First-principles data

Cu$_2$IrMg in P4/mmm, tetragonal, neutral iridium monovacancy, supercell size: 32 atoms, reference: pure elements by MACE-MPA-0 (machine-learned potential) -> formation energy 1.2 eV
Zn$_7$Se$_6$Te in Imm2, orthorhombic, neutral selenium monovacancy (site 1 of 3), supercell size: 28 atoms, reference: pure elements by hybrid DFT (HSE06) (remark: doubtful: it includes the strain energy of another functional's geometry) -> formation energy 3.6 eV
Ca$_8$Sr$_3$Ba$_3$ in P-1, triclinic, neutral calcium monovacancy (next to 2 Ba, 6 Ca and 4 Sr), supercell size: 28 atoms, reference: pure elements by hybrid DFT (HSE06) (remark: doubtful: it includes the strain energy of another functional's geometry) -> formation energy 1.0 eV
SnSi3C2Ge2 in Pm, neutral Si vacancy (site 6 of 6), 32-atom cell, from the pure elements by SevenNet-0 (machine-learned potential) -> formation energy 2.7 eV
YSc2GaN4 in R3m, neutral Y-on-Sc antisite (site 3 of 4), 48-atom cell, from the pure elements by DFT (PBEsol) -> formation energy 0.5 eV
AlAuCa in Pnma, orthorhombic, neutral calcium monovacancy, supercell size: 24 atoms, reference: pure elements by hybrid DFT (HSE06) (remark: doubtful: it includes the strain energy of another functional's geometry) -> formation energy 2.4 eV
Al$_4$Ni$_2$CoTi in P4/mmm, tetragonal, neutral cobalt-on-aluminum antisite defect, supercell size: 32 atoms, reference: pure elements by DFT (PBEsol) -> formation energy 0.7 eV
Sc2InN3 in C2/c, neutral In-on-Sc antisite (site 2 of 2), 36-atom cell, from the pure elements by hybrid DFT (HSE06) (remark: doubtful: it includes the strain energy of another functional's geometry) -> formation energy 4.8 eV
alpha-NbO$_2$ in I4$_1$/a, tetragonal, neutral hydrogen interstitial, 48-site supercell, μ_O at the O-rich limit by MACE-MPA-0 (machine-learned potential) -> formation energy 0.6 eV
AlPt$_3$Ca$_2$Ge$_4$ in P-4m2, tetragonal, neutral calcium monovacancy, supercell size: 30 atoms, reference: pure elements by r2SCAN+SOC (remark: doubtful: it includes the strain energy of another functional's geometry) -> formation energy 3.7 eV
In$_3$Ti in I4/mmm, tetragonal, neutral carbon interstitial, 36-site supercell, μ_Ti at the Ti-rich limit by DFT (PBEsol) -> formation energy 1.3 eV
PdScP in Pnma, orthorhombic, neutral palladium-on-scandium antisite defect, supercell size: 24 atoms, reference: pure elements by DFT (r2SCAN) -> formation energy 3.4 eV
Pb$_2$SrCs$_2$Se$_4$ in C2/m, monoclinic, neutral selenium-on-lead antisite defect, supercell size: 27 atoms, reference: pure elements by optB88-vdW (remark: doubtful: it includes the strain energy of another functional's geometry) -> formation energy 1.3 eV
Cr$_2$NiAg$_2$Se$_6$ in C2/m, monoclinic, neutral nickel-on-chromium antisite defect, supercell size: 33 atoms, reference: pure elements by optB88-vdW (remark: doubtful: it includes the strain energy of another functional's geometry) -> formation energy 1.2 eV
CuAg$_2$Co$_2$ in R3m, rhombohedral, neutral cobalt-on-silver antisite defect (next to 6 Ag, 3 Co and 3 Cu), supercell size: 35 atoms, reference: pure elements by SOGGA11 (remark: doubtful: it includes the strain energy of another functional's geometry) -> formation energy -0.2 eV
Mn$_4$GeS$_8$ in R-3m, rhombohedral, neutral nitrogen interstitial, supercell size: 26 atoms, reference: pure elements by DFT (PBEsol) (remark: doubtful) -> formation energy 1.4 eV
PtSrO$_3$ in Cmcm, orthorhombic, neutral oxygen monovacancy (4-fold site), supercell size: 30 atoms, reference: pure elements by LAK (remark: doubtful: it includes the strain energy of another functional's geometry) -> formation energy 2.7 eV
Zn$_3$Cd$_2$Mg$_3$O$_8$ in P3m1, trigonal, neutral zinc-on-cadmium antisite defect (site 1 of 2), supercell size: 64 atoms, reference: pure elements by hybrid DFT (HSE06) -> formation energy -1.3 eV
Os$_2$YSi$_2$ in I4/mmm, tetragonal, neutral silicon monovacancy, supercell size: 25 atoms, reference: pure elements by DFT (PBEsol) -> formation energy 4.5 eV
AlIr$_7$ in Fm-3m, cubic, neutral iridium-on-aluminum antisite defect, 32-site supercell, μ_Al at the Al-rich limit by DFT (PBEsol) -> formation energy 2.1 eV
Ba4ZnAl in P4/mmm, neutral Al interstitial, 24-atom cell, from the pure elements by DFT (r2SCAN) -> formation energy 0.4 eV
GaIn$_5$As$_3$Sb$_3$ in Cm, monoclinic, neutral arsenic monovacancy (site 1 of 3), supercell size: 36 atoms, reference: pure elements by hybrid DFT (HSE06) (remark: doubtful: it includes the strain energy of another functional's geometry) -> formation energy 2.5 eV
SnPd$_5$Y in P4/mmm, tetragonal, neutral palladium-on-tin antisite defect, supercell size: 28 atoms, reference: pure elements by r2SCAN+SOC -> formation energy 2.8 eV
AgLaSrS$_2$Te in Cmcm, orthorhombic, neutral tellurium monovacancy, supercell size: 36 atoms, reference: pure elements by SevenNet-0 (machine-learned potential) -> formation energy 2.1 eV
Al$_5$Ga$_3$P$_4$As$_4$ in R3m, rhombohedral, neutral phosphorus monovacancy (site 3 of 4), supercell size: 48 atoms, reference: pure elements by hybrid DFT (HSE06) (remark: doubtful: it includes the strain energy of another functional's geometry) -> formation energy 4.0 eV
Hf2ZrCo2Si3 in Cmcm, neutral Si vacancy (next to 3 Co, 4 Hf, 1 Si and 1 Zr), 48-atom cell, from the pure elements by DFT (r2SCAN) -> formation energy 3.3 eV
Ag4GaSn in C2/m, neutral B interstitial, 24-atom cell, from the pure elements by optPBE-vdW (remark: doubtful: it includes the strain energy of another functional's geometry) -> formation energy 2.1 eV
ZnBaO$_2$ in Cmcm, orthorhombic, neutral oxygen monovacancy (site 2 of 2), supercell size: 32 atoms, reference: pure elements by DFT (r2SCAN) -> formation energy 4.8 eV
NbW3SSe7 in Pm, neutral Se vacancy (site 2 of 7), 24-atom cell, from the pure elements by optB88-vdW (remark: doubtful: it includes the strain energy of another functional's geometry) -> formation energy 3.1 eV
MnMoWV in F-43m, cubic, neutral tungsten-on-manganese antisite defect, supercell size: 32 atoms, reference: pure elements by r2SCAN+rVV10 (remark: doubtful: the cells may be in different spin or electronic states, so their differences needn't come from the stated change) -> formation energy -0.5 eV
ScYB$_4$ in P6/mmm, hexagonal, neutral yttrium-on-scandium antisite defect, supercell size: 24 atoms, reference: pure elements by TM (remark: doubtful: it includes the strain energy of another functional's geometry) -> formation energy 0.9 eV
PbSn5Se6 in C2/m, neutral F interstitial, 36-atom cell, from the pure elements by DFT-LDA -> formation energy -2.5 eV